When a pair made of H in an interstitial position and As incorporated on the Ge sublattice in rutile GeO2 (P4_2/mnm) (in its lowest form at each charge) is calculated with r2SCAN (remark: the pair may not be bound; not checked against measurements), the trace of the relaxation volume tensor for q = +2, EF at the VBM is 3.5 Å3, the V_rel (q = +2, EF = CBM) is 19.9 Å3, the biaxial strain coefficient of the formation energy ((001) plane, tensile strain positive) in charge state +2, Fermi energy at the valence-band maximum is -95 meV/%, the rate of change of the formation energy with uniaxial-stress tensile strain along [100], q = +2, Fermi energy at the valence band edge, lowest value over orientations is -65 meV/% and the maximum strain derivative of the defect formation energy over orientations, uniaxial tension along [100], charge state +2, Fermi level at the VBM is 15 meV/%.
When Ni in an interstitial position in zinc-blende Si0.5Ge0.5 (an ordered alloy, in the lowest form on its migration path) is calculated with PBEsol (remark: not checked against measurements), the V_rel (q = 0) is 5.1 Å3.
When a pair made of H in an interstitial position and As incorporated on the Si sublattice in 4H-SiC (in its lowest form at each charge) is calculated with r2SCAN (remark: the pair may not be bound; not checked against measurements), the trace of the relaxation volume tensor for q = +2, EF at the VBM is 4.6 Å3, the V_rel (q = +2, EF = CBM) is 5.3 Å3, the biaxial strain coefficient of the formation energy ((001) plane, tensile strain positive) in charge state +2, Fermi energy at the valence-band maximum is -179 meV/%, the rate of change of the formation energy with uniaxial-stress tensile strain along [100], q = +2, Fermi energy at the valence band edge, lowest value over orientations is -108 meV/% and the maximum strain derivative of the defect formation energy over orientations, uniaxial tension along [100], charge state +2, Fermi level at the VBM is -49 meV/%.
We ran PBEsol on Ti incorporated on the Ru sublattice in CsCl-type AlRu (remark: not checked against measurements) and found that its relaxation volume is 4.7 Å3, its slope of the defect formation energy versus biaxial strain in the (001) plane (tensile positive) is -68 meV/% and its strain derivative of the defect formation energy under uniaxial tension along [100] is -23 meV/%.